the gas-phase dissociation AuMe(PF3) → AuMe + PF3 was studied in PBE0-D3(BJ)//ωB97X-D3(BJ) (remark: not checked against measurements), where its BDE(0 K) equals 1.52 eV.
Within PBE0-D3(BJ)//ωB97X-D3(BJ), the unimolecular decomposition of LuBr2(g) to LuBr(g) and Br(g) (remark: not checked against measurements) is found to have a BDE(0 K) of 3.94 eV.